DFT results

We ran HSE06 on r2SCAN geometries on an In atom (neighbours O at 2.03, 2.07, 2.11 and 2.17 Å; nearest metal Ga at 3.24 Å; 4.17 Å from the defect) at an O vacancy (charge +1; the missing O was bonded to 1 In, 2 Ga and 1 Zn; nearest metals In at 2.0 Å, Ga at 2.0 Å, Zn at 2.5 Å, Ga at 2.5 Å and Ga at 3.5 Å) in a-InGaZnO (In:Ga:Zn = 3:2:1) (remark: not checked against measurements; a learned potential made the glass; this method's Ga and In couplings were 30 to 70% too small in two measured radicals; the isotropic part lacks core polarization; this form is never the stable one in HSE06) and found that its isotropic ¹¹⁵In hyperfine coupling is -34.4 MHz, its principal ¹¹⁵In hyperfine value (smallest in size) is -32.8 MHz, its principal ¹¹⁵In hyperfine value (middle in size) is -34.5 MHz and its principal ¹¹⁵In hyperfine value (largest in size) is -35.9 MHz.
When gaseous TaO2(OH) (name: hydroxodioxotantalum) is calculated with binary-encounter-Bethe (BEB) theory on Hartree-Fock orbitals with an ωB97M-V threshold (remark: not checked against measurements; Hartree-Fock's electronic state may differ from DFT's), the total electron-impact ionization cross section at 12 eV is 0.131 Å², the total electron-impact ionization cross section at 15 eV is 0.758 Å², the total electron-impact ionization cross section at 20 eV is 2.55 Å², the total electron-impact ionization cross section at 30 eV is 5.18 Å², the total electron-impact ionization cross section at 50 eV is 7.60 Å² and the total electron-impact ionization cross section at 70 eV is 8.45 Å².
We ran PBEsol on r2SCAN geometries on Zn_i in amorphous W2N (relaxed from the largest voids, mean over sites) (remark: not checked against measurements; a learned potential made the glass) and found that its solution energy (against bulk Zn) is 0.44 eV.
When polar Pca2₁ Hf0.5Zr0.5O2 containing Ga on 6.25% of cation sites together with compensating O-site vacancies on 1.56% of O sites ((111) film at +2% biaxial strain, one quasi-random Hf15Zr15Ga2O63 cell, single domain, axis 1 the long one and 3 along the polarization as counted from fluorite) is calculated with PBEsol (remark: not checked against measurements; functionals disagree widely), the piezoelectric constant d33,f of a clamped film (along its normal) is -0.39 pm/V.
When the V_Mg–V_O pair in MgO (Fm-3m) (charge -1, spin 1/2, about C4v symmetry) is calculated with DD-PBE0 on HSE06 geometries, the net spin on all the Mg atoms is 0.76 electrons and the net spin on all the O atoms is 0.24 electrons.
When the etch step (*O)2SiF2 + ClF3(g) → (*O)SiF3 + *OClF2 (ClF3 breaking the Si-O back bond; once the site has reacted with 1 HF) on α-cristobalite SiO2(101) with 4.9 F per nm² (1.63 nm² cell) is calculated with r2SCAN+rVV10 (remark: this method missed its lab check on barriers; a lower path may exist), the activation barrier (from the adsorbed state) is 0.78 eV, the transition-state energy (relative to the separated reactants) is 0.43 eV and the overall barrier (largest rise from any state to a later one) is 0.78 eV.
When the antipolar Pbca phase of HfO2 with 6.25% of the cations replaced by Al, another 3.12% by Ce and 1.56% of the O atoms removed for charge compensation (stress-free, one quasi-random Hf29Al2CeO63 cell) is calculated with r2SCAN+rVV10, the effective coordination number of O is 3.4 and the mean bond length of O is 2.116 Å.
We ran RPBE at r2SCAN's lattice on the C_Si–C_Si pair in beta-Si3N4 (P63/m) (charge -2, Cs symmetry, local vibrational mode: the 2nd highest of 3 found about its light atoms, in a phonon gap) (remark: its lab check passed, but had no case like this; further local modes may be missing) and found that its harmonic wavenumber (84-site cell, one k-point) is 772 cm-1.
We ran rev-vdW-DF2 on N adsorbed on Ru(10-10) (1.4 N atoms/nm², most stable site) and found that its vibrational frequency of N in the fixed host (lowest of three modes) is 383 cm⁻¹, its vibrational frequency of N in the fixed host (middle of three modes) is 438 cm⁻¹ and its vibrational frequency of N in the fixed host (highest of three modes) is 552 cm⁻¹.
When an unsupported (111) nanosheet comprising 5 cationic layers of orthorhombic Pca21-HfO2 (polar axis c, at +1.5% biaxial strain, bare) is calculated with r2SCAN+rVV10 (remark: not checked against measurements; the k-mesh can miss a band edge), the electron affinity (from the bulk band edge, polarization's positive face) is 1.56 eV and the electron affinity (from the bulk band edge, polarization's negative face) is 3.38 eV.
When Al-doped rutile TiO2 with 2 Al replacing Ti and 1 O vacancy per 8 formula units (lowest arrangement found, (101) film clamped to the lattice of IrO2, space group P1, the ideal rutile cell's axes, single domain at 0 K and fixed strain) is calculated with PBEsol (remark: the same calculation in r2SCAN+rVV10 missed its lab check; undoped rutile TiO2 comes out much too soft), the mean static permittivity is 46.5, the static permittivity normal to the film is 68.5, the static permittivity along a is 30.8, the static permittivity along b is 29.0 and the static permittivity along c is 79.5.
When F_O in cubic Y2O3 (Ia-3) (charge 0, spin 1/2, about C1 symmetry, nucleus: Y with 6 O at 2.24 to 2.37 Å, 3.67 Å from the atom with the most spin) is calculated with HSE06 (remark: hardly checked against measurements for such a metal; this charge is never the stable one; the orbital term is left out, and may be large; the isotropic part lacks core polarization), the principal ⁸⁹Y hyperfine value (smallest in size) is -18.0 MHz, the principal ⁸⁹Y hyperfine value (middle in size) is -19.1 MHz and the principal ⁸⁹Y hyperfine value (largest in size) is -26.9 MHz.